DFT results

tetragonal Ga1 Ir2 Zn1 (space group P4/mmm, No. 123) was studied in DFT (r2SCAN), where its compression modulus equals 242 GPa.
Within r2SCAN+rVV10, monoclinic C₄H₇LiO₂ (space group P2₁/c, No. 14) is found to have a compression modulus of 14 GPa.
Within DFT (r2SCAN), tetragonal Ag1 La8 Rh5 (space group I4̄, No. 82) is found to have a compression modulus of 57 GPa.
Within r2SCAN+rVV10, La6Sb3Se2S (space group C2/m) is found to have a compression modulus of 67 GPa.
Within DFT (r2SCAN), tetragonal Ca1 Ge1 Rh2 Si1 (space group I4mm, No. 107) is found to have a compression modulus of 121 GPa.
Within DFT (r2SCAN), LaPtIn5 (space group P4/mmm) is found to have a compression modulus of 71 GPa.
Within DFT (r2SCAN), tetragonal Au1 Ru2 Zr3 (space group P4/mmm, No. 123) is found to have a compression modulus of 171 GPa.
tetragonal ordered CaIn₂.₅Ga₀.₅ (space group I4/mmm, No. 139) was studied in DFT (r2SCAN), where its compression modulus equals 43 GPa.
Within DFT (r2SCAN), monoclinic As1 Cu1 N1 Sr2 (space group P2₁/m, No. 11) is found to have a compression modulus of 60 GPa.
orthorhombic Na₂SeO₄ (sodium selenate) (space group Fddd, No. 70) was studied in DFT (r2SCAN), where its compression modulus equals 43 GPa.
Within DFT (r2SCAN), tetragonal ordered CaMg₀.₅Zn₁.₅Sn₂ (space group P4̄m2, No. 115) is found to have a compression modulus of 53 GPa.
orthorhombic ordered In₀.₅Al₀.₅N (space group Pmc2₁, No. 26) was studied in DFT (r2SCAN), where its compression modulus equals 172 GPa.
Within DFT (r2SCAN), tetragonal Au1 Ca4 In3 (space group P4/mmm, No. 123) is found to have a compression modulus of 42 GPa.
Within DFT (r2SCAN), tetragonal Ca1 Pd7 Sb2 (space group I4/mmm, No. 139) is found to have a compression modulus of 121 GPa.
Within DFT (r2SCAN), CaLa5In6 (space group Cmmm) is found to have a compression modulus of 49 GPa.
Within DFT (r2SCAN), LiNdP4O12 (space group C2/c) is found to have a compression modulus of 59 GPa.